When Ir on Ce's site in ceria (CeO2) [Fm-3m] is calculated with HSE (remark: this charge state isn't settled), the d_min(Ir–O), q = +7 is 1.84 angstrom, the off-centre displacement of the Ir atom at charge +7 is 0.59 angstrom, the d_min(Ir–O), q = +6 is 1.86 angstrom, the off-centre displacement of the Ir atom at charge +6 is 0.55 angstrom, the d_min(Ir–O), q = +4 is 1.86 angstrom and the off-centre displacement of the Ir atom at charge +4 is 0.33 angstrom.